1. CsTi2BiTe (I4mm): r²SCAN enthalpy of formation -0.6 eV per atom
2. trigonal SrSc$_{2}$TiS$_{6}$ (P$\bar{3}$1m, no. 162): r²SCAN magnetic moment 0.0 μ_B/atom
3. Fe3Ta2Mo2O12 (P1): r²SCAN+U ρ 6.80 g/cm³, E$_{compound}$ − E$_{competing}$ phases 91 meV/atom
4. trigonal CrPdAl$_{3}$ (P3m1, no. 156), double counting: fixed, kelvin: 600: PBEsol+DMFT at 600 K with a fixed double counting, paramagnetic gap in the paramagnetic DMFT spectral function 0.0 eV, maximum persistent local magnetic moment along one axis in the paramagnetic state (DMFT) 3.30 μ_B, maximum instantaneous local moment along a single axis (DMFT) 3.58 μ_B